| Compound | System | Functional | Remark | Top optical phonon [cm-1] |
|---|---|---|---|---|
| Ge$_{2}$PBr | two-dimensional crystal, +1% in-plane biaxial strain | MACE-MPA-0 (machine-learned potential) | without LO-TO splitting | 352 |